When orthorhombic Mo4InB4 [Immm, orthorhombic] is calculated with DFT (r2SCAN), the formation energy from the elements is -0.44 eV per atom. We ran r2SCANh on triclinic La8PdTa6MoO32 [P1, triclinic] and found that its formation energy from the elements is -3.25 eV per atom. When a (0001) slab of trigonal CsCu3O2 [P-3m1, trigonal] is calculated with DFT (r2SCAN), the valence band maximum below the vacuum level is 2.10 eV. We ran hybrid DFT (HSE06) on Ni3CrO4(SeO4)2 [P-1] and found that its calculated E_gap with SO coupling is 3.41 eV. When Rb2CuI3 [Pnma] is calculated with DFT (r2SCAN), the magnetic moment is 0.00 μB per atom. We ran DFT (r2SCAN) on a (0001) slab of rhombohedral ZnAl4 [R-3m, rhombohedral] (different surface termination) and found that its WF is 4.14 eV. We ran DFT (r2SCAN) on SrCaU2O8 [R-3m] and found that its bulk modulus B0 is 150 GPa. When Ta28HgTe4Se4 [Cmcm] is calculated with r2SCAN+rVV10, the theoretical density is 13.76 g/cm^3, the formation energy with respect to competing phases is 3 meV/atom, the atomisation energy per atom is 7.16 eV per atom and the N(EF) is 0.63 per eV per atom. We ran DFT (r2SCAN) on a (0001) slab of rhombohedral RbNa2Pd3P2 [R-3m, rhombohedral] (remark: on (0001), with the saddle 0.51 eV below the gas) and found that its Ea(H2S(g) dissociative adsorption, r2SCAN) is 0.00 eV. We ran DFT (r2SCAN) on the (021) surface of Sm2Pt3Ge5 [Ibam] and found that its WF is 4.24 eV. When the (10-1) surface of V2S3 [P21/m] is calculated with the study of adsorption in HSE06+D4 (starting from r2SCAN's structures), the CO adsorption energy (HSE06+D4) is -0.84 eV. We ran r2SCAN+rVV10 on Th2CAs [R-3m] and found that its theoretical density is 9.98 g/cm^3, its formation energy with respect to competing phases is 5 meV/atom, its atomisation energy per atom is 6.89 eV per atom and its N(EF) is 0.45 per eV per atom. When tetragonal rubidium perchlorate [I41/amd, tetragonal] is calculated with G0W0@r2SCAN, the calculated G₀W₀ quasiparticle band gap is 9.88 eV. When triclinic In2Ti4O9 [P-1, triclinic] is calculated with r2SCAN+rVV10, with faces that a learned potential relaxed and DFT didn't, the E_form of a 5 nm particle from MLFF-relaxed slabs not re-relaxed in DFT is -2.772 eV per atom. We ran DFT (r2SCAN) on triclinic Cu2Ta4O11 [P-1, triclinic] and found that its bulk modulus B0 is 192 GPa. When cubic SrPbHfGeO6 [F-43m, cubic] is calculated with DFT (r2SCAN), the magnetic moment is 0.00 μB per atom. We ran r2SCAN+rVV10 on a (001) slab of tetragonal Rb3Zr8W44Bi8 [P4/mmm, tetragonal] and found that its surface energy σ is 0.06 J m⁻². We ran the study of a defect in HSE06 (with r2SCAN's lattice and size correction) on Zr at the Sc position (ZrSc) in orthorhombic LaBiSc2O6 [Pmc21, orthorhombic] and found that its HSE06 donor ionization energy is 1.12 eV, its EA − E_VBM of the defect (HSE06) is 3.36 eV and its HSE06-calculated depth ΔE of the deepest defect level from the closer of Ec and Ev is 1.12 eV. When Mg9In2O12 [C2/m] is calculated with HSEsol, the magnetic moment is 0.00 μB per atom. We ran r2SCAN+rVV10 on tetragonal KNaNd4Co4Si4 [P4mm, tetragonal] (remark: 4f levels left out) and found that its calculated energy gap is 0.00 eV. We ran DFT (r2SCAN) on a (001) slab of tetragonal Mo5SiAs2 [I4/mcm, tetragonal] and found that its surface energy σ is 1.56 J m⁻². We ran hybrid DFT (HSE06) on monoclinic SrLaZnTaO6 [P21, monoclinic] and found that its atomic volume is 12.8 Å3/atom. When Mg8InTe6Se3 [P1] is calculated with HSEsol, the formation energy from the elements is -1.02 eV per atom. We ran r2SCAN+U on Lu3CuO6 [P-1] and found that its theoretical density is 9.32 g/cm^3 and its formation energy with respect to competing phases is 34 meV/atom.